{"formula": "HfTa2TiSi2", "sg": "Pmc2_1", "xc": "BEEF-vdW", "mean atomic volume [Å3/atom]": 16.6}